DFT results

Task: estimate the HSE06 result for tetragonal Ti2Nb3Ru5 (#123) (at 2.5 gigapascals).
Answer: average volume per atom 14.8 Å^3/atom

Q: What does HSE06+D3 give for InGaCl6 (C2) (on the lattice of InAlCl6)?
A: The bulk modulus B_0 is 16 GPa.

Task: estimate the PBEsol result for Pt6AgAu (P4/mmm) (-3% biaxial strain in the (001) plane).
Answer: average DOS within approximately ±0.2 eV of the Fermi level 0.970 states/eV per atom and direction-averaged in-plane stress σ_ip (positive for tension) -8.523 GPa

Q: What does HSE12s give for Pt2Te2Se3S5 (P1)?
A: The computed direct gap E_g,dir is 0.824 eV.

Task: estimate the r2SCAN result for hexagonal Y6CoBiSb (#174) ((10-10) plane strained biaxially by +3%) (remark: doubtful: the average over energy may be far from the value at the Fermi level itself, and can even change the other way).
Answer: average DOS within approximately ±0.2 eV of the Fermi level 1.205 states/eV per atom

Q: What does SevenNet-l3i5 (machine-learned potential) give for tetragonal Ta4Ag (#87) (remark: doubtful: it relaxed to a cell whose proportions differ from the given one's by over 8%)?
A: The Voigt–Reuss–Hill shear modulus is 30.26 GPa, the Hill-averaged Young's modulus is 85.23 GPa, the elastic stiffness constant C11 is 191.9 GPa, the elastic stiffness constant C12 is 113.1 GPa, the elastic stiffness constant C13 is 151.4 GPa and the elastic stiffness constant C33 is 195.4 GPa.

Q: What does HSE06 give for monoclinic ordered In0.6Al0.4As0.4Sb0.6 (#8) ((001) plane strained biaxially by +1%)?
A: The computed band gap is 0.77 eV.

Task: estimate the vdW-DF3-opt2 result for monoclinic ordered Zr0.5Ti0.5Se2 (#10) (-3% [010] uniaxial strain).
Answer: average DOS within approximately ±0.2 eV of the Fermi level 0.230 states/eV per atom, strain-induced change in total energy 7.024 meV atom⁻¹ and σ (uniaxial, tension positive) -3.151 GPa